| compound | space group | system | experiment | functional | result |
|---|---|---|---|---|---|
| Hf2GeN4 | Fd-3m | - | - | DFT-PBEsol | theoretical density 9.55 g cm⁻³; energy relative to competing phases 115 meV per atom; total DOS at the Fermi energy 0.13 per eV per atom |
| tetragonal CsRh$_4$Ge$_2$As | P4/nmm, #129 | - | - | DFT-r2SCAN | magnetic moment 0.00 μB per atom |
| tetragonal KLaTiO$_4$ | P4/nmm, #129 | - | - | DFT-r2SCAN | incompressibility 103 GPa |
| SrCoAl2 | Cmcm | - | - | DFT-r2SCAN | formation energy -0.24 eV per atom |
| (213)-oriented tetragonal Cs$_2$(N$_3$)Br surface | I4/mmm, #139 | - | - | r2SCAN+rVV10 | E$_{surf}$ 0.26 J/m² |
| rhombohedral Zr$_{19}$C$_{16}$As$_4$ | R$\bar{3}$m, #166 | - | - | DFT-r2SCAN | theoretical energy gap 0.00 eV |
| hexagonal SrGa$_4$O$_7$ | P6$_3$/m, #176 | face: (1 0 0) | - | a search for surface states (r2SCAN) | theoretical total extent of surface states into the band gap 0.49 eV; theoretical intrusion of filled surface bands into the bulk gap 0.45 eV; theoretical in-gap extent of unoccupied surface states below the bulk CBM 0.04 eV |
| triclinic Zr$_5$Ge$_4$ | P1, #1 | interstitial He | - | DFT-r2SCAN | binding energy of a single interstitial He atom -0.90 eV; change in cell volume induced by one extra helium atom 3.3 Å3; change in total magnetization of the cell upon insertion of one He atom 0.25 μB |
| (010)-oriented orthorhombic CsZnAlTe$_3$ surface | P222$_1$, #17 | - | - | r2SCAN+rVV10 | ionization potential (semilocal DFT) 1.66 eV; EA (semi-local DFT) -0.12 eV |
| monoclinic Mg$_{15}$V$_2$O$_{18}$ | C2/m, #12 | - | - | r2SCAN+U | atomic volume 9.6 Å³ per atom |
| monoclinic Nb$_3$MoMnBeSi$_2$ | C2/m, #12 | - | - | DFT-r2SCAN | formation energy -0.48 eV per atom |
| orthorhombic Ba$_5$Sb$_2$O$_2$ | Cmmm, #65 | - | - | DFT-r2SCAN | theoretical density 5.31 g cm⁻³; cohesive energy 4.30 eV per atom |
| rhombohedral Lu$_2$Sc$_2$O$_4$(OH)$_2$Se | R3m, #160 | - | - | vdW-DF-cx | theoretical density 6.38 g cm⁻³; energy relative to competing phases 62 meV per atom |
| AlB3C3 | P6322 | - | - | DFT-r2SCAN | rigidity modulus 118 GPa; Young's modulus (Y) 294 GPa |
| S4O11 | P21 | - | - | derived from HSE06, and from the study of self-trapping (r2SCAN+rVV10, with the carrier's self-interaction removed), with any spin-orbit correction | theoretical E$_g$ (incl. any SOC shift) − STH level depth 1.91 eV |
| (110)-oriented cubic Ca$_3$SnTe$_4$ surface | Pm$\bar{3}$m, #221 | - | - | DFT-r2SCAN | E$_{surf}$ 0.44 J/m² |
| tetragonal Ba$_4$Zn$_2$O | I4/mmm, #139 | - | - | DFT-r2SCAN | theoretical energy gap 0.00 eV |
| double perovskite Ca$_2$GaTaO$_6$ | - | - | - | DFT-HSE06 | formation energy -2.86 eV per atom |
| tetragonal AlTiNbO$_6$ | I4, #79 | - | - | DFT-PBEsol | incompressibility 111 GPa |
| monoclinic KNaGa$_2$Ti$_4$O$_{12}$ | P2$_1$/m, #11 | - | - | DFT-r2SCAN | rigidity modulus 34 GPa; Young's modulus (Y) 89 GPa |
| rhombohedral GeSe | R3m | - | GeSe (Pnma): formation enthalpy = -50.3 kJ/mol (298.15 K, fluorine combustion calorimetry) | DFT-PBEsol | formation energy -0.25 eV per atom |
| trigonal K$_2$Sc$_6$S$_9$ | P$\bar{3}$1m, #162 | - | - | DFT-r2SCAN | formation energy -2.09 eV per atom |
| Ba2Zn(BO3)2 | R-3m | - | - | DFT-r2SCAN | magnetic moment 0.00 μB per atom |
| tetragonal Na$_2$InGaTe$_4$ | I$\bar{4}$, #82 | - | - | HSE06+D3 | theoretical energy gap 2.29 eV |